[r2SCAN+rVV10] LiCaYMgS4(1 1 1) surface in No. 10: ionization potential = 5.39 eV
[r2SCAN+rVV10] intermetallic KMgSn in No. 129, spin-paired calculation: density = 3.09 g/cm³, cohesive energy = 2.32 eV/atom, states at Fermi level = 0.626 per eV per atom